Compound & Symmetry & Case & Theory & Result \\
\hline
(11$\bar{2}$0)-oriented LuSF surface & R$\bar{3}$m & 3.9 Å film & r2SCAN meta-GGA & electron affinity 3.3 eV \\
(101)-oriented MoRu$_3$Al$_2$ surface & P4/mmm & 8.5 Å film & HSE06 hybrid DFT & computed band gap 0.0 eV \\